Simulation summary

- bixbyite In2O3, beryllium replacing indium (Be_In), host In site symmetry: C2, defect charge: +3, relaxed Be position: off-site: DFT (r2SCAN) distance from Be to O (the 4th nearest O among the neighbors of Be and of its starting site) 1.82 Å, stretching force constant between Be and O (the 4th nearest O among the neighbors of Be and of its starting site) 1.6 eV/Å², distance from Be to O (the 5th nearest O among the neighbors of Be and of its starting site) 2.69 Å, stretching force constant between Be and O (the 5th nearest O among the neighbors of Be and of its starting site) 0.3 eV/Å², distance from Be to O (the 6th nearest O among the neighbors of Be and of its starting site) 2.72 Å, stretching force constant between Be and O (the 6th nearest O among the neighbors of Be and of its starting site) 0.4 eV/Å²